DFT results

Formula; Space group; Method; L*; CIELAB red-green coordinate a*; CIELAB yellow-blue coordinate b*; C*ab
monoclinic Y₆Sb₃As₂Te; C2/m, monoclinic; r²SCAN+rVV10; 67; 1; 1; 1
LuPtGa; Pnma; r2SCAN; 73; 1; 5; 6
Pb4ZrSb3O13; R3m; r2SCAN; 42; -1; -5; 5
Y4PdAg2Ga; R-3m; r2SCAN; 70; 5; 0.00; 5
tetragonal Zn₂ZrSc₃; P4/mmm, tetragonal; r2SCAN; 76; 0.00; 2; 2
LaMgMnGe2; I-4m2; r2SCAN; 75; 0.00; 2; 2
tetragonal Ga₈PtLa₂; P4/mmm, tetragonal; r2SCAN; 86; -3; 0.00; 3
Ta2FePd; P4/mmm; r2SCAN; 79; 3; 2; 4
monoclinic AlCoCe; C2/m, monoclinic; r2SCAN; 76; -1; 3; 3
NbWMo14; P4/mmm; r2SCAN; 82; 0.00; 0.00; 0.00
tetragonal PdMg₃La₄; P4/mmm, tetragonal; r2SCAN; 79; 4; -1; 4
orthorhombic Hf₂ScYN₄; Imma, orthorhombic; r2SCAN; 87; -2; 97; 97